Simulation summary

| formula | space group | case | theory | result |
|---|---|---|---|---|
| Cl₆SrTh | R-3 | [11-20]–[0001] shear strain: +1.5% | MS0 | energy relative to the unstrained structure 0.256 meV atom⁻¹; shear stress τ 0.163 GPa |
| ordered In₀.₅Ga₀.₅YN₂ | R3m | +3.6% [11-20] uniaxial strain, lateral dimensions fixed | PBEsol | energy relative to the unstrained structure 11.47 meV atom⁻¹; applied uniaxial stress (σ > 0 for tension) 6.322 GPa |
| BiCa₂Rb₂Sb | P4mm | +1.5% axial strain in the [100] direction | PBEsol | energy relative to the unstrained structure 0.881 meV atom⁻¹; applied uniaxial stress (σ > 0 for tension) 0.464 GPa |
| Ga3P2As | P3m1 | -2.25% biaxial strain in the (0001) plane | WC | energy relative to the unstrained structure 12.94 meV atom⁻¹; mean biaxial stress (tension positive) -4.443 GPa |
| AgCsMgTe₂ | I-4m2 | +3% axial strain in the [100] direction | r²SCAN+rVV10 | energy relative to the unstrained structure 4.045 meV atom⁻¹; applied uniaxial stress (σ > 0 for tension) 1.317 GPa |
| Bi₂O₄Sr | R-3m | +4.5% [11-20] uniaxial strain, lateral dimensions fixed | CHGNet 0.3.0+D3(BJ) (machine-learned potential) | energy relative to the unstrained structure 9.790 meV atom⁻¹; applied uniaxial stress (σ > 0 for tension) 3.624 GPa |
| HfS₃ (hafnium trisulfide) | P2₁/m | +3% axial strain in the [010] direction | r²SCAN+D3(BJ) | energy relative to the unstrained structure 8.530 meV atom⁻¹; applied uniaxial stress (σ > 0 for tension) 4.397 GPa |
| H₆Mg₂Sr | P-31m | biaxially strained by -2.25% in the (11-20) plane | PBEsol | energy relative to the unstrained structure 2.812 meV atom⁻¹; mean biaxial stress (tension positive) -1.496 GPa |